Computed values

Q: What does the RPA on formation and cohesion (on r²SCAN's orbitals) give for Sr2Sn2Te (space group R-3m) (remark: from white Sn)?
A: The formation energy from exact exchange plus RPA correlation (EXX+RPA) is -1.16 eV atom⁻¹.

Q: What does r2SCAN give for the (0001) facet of Sb2B3N3Te3 (space group P321)?
A: The surface energy γ is 0.0 J m⁻².

Task: estimate the r2SCAN result for CaAgTe2 (space group P21).
Answer: net magnetization 0.0 Bohr magnetons per atom

Task: estimate the r2SCAN result for Be2SnF8 (space group Pbam).
Answer: volume per atom 12 Å^3/atom

Q: What does r²SCAN+rVV10 give for Y2Sc2ZrP3 (space group C2221)?
A: The volume per atom is 20 Å^3/atom.

Task: estimate the r2SCAN result for Cr2InSi (space group P4/nmm).
Answer: volume per atom 17 Å^3/atom

Q: What does r2SCAN give for OI-TiO2?
A: The formation energy from the elements is -3.2 eV atom⁻¹.
Experimentally, it has a formation enthalpy of -3.254 eV/atom (brookite, 298 K).

Task: estimate the HSE06 result for Al6TeO12 (space group R-3).
Answer: calculated E_g (direct) 5.09 eV, ρ 4.76 g/cm^3 and energy above the convex hull of competing phases 52 meV/atom

Task: estimate the r²SCAN+U result for Fe3ScO6 (space group P21).
Answer: largest local moment 3.89 Bohr magnetons, saturation magnetisation μ_0M_s 0.00 T and lowest energy among non-FM spin configurations, referenced to FM -194 meV per magnetic atom

Q: What does r²SCAN+U give for Nb2VO5 (space group P21)?
A: The volume per atom is 12 Å^3/atom.

Task: estimate the PBEsol result for Ta30Ir7Cu3 (space group Pmmm) (compare: mixture).
Answer: PBEsol equilibrium volume 16.59 Å^3/atom and E_f (PBEsol) -0.304 eV atom⁻¹

Task: estimate the r²SCAN+rVV10 result for MgSc2WTe6 (space group P-1).
Answer: formation energy from the elements -0.9 eV atom⁻¹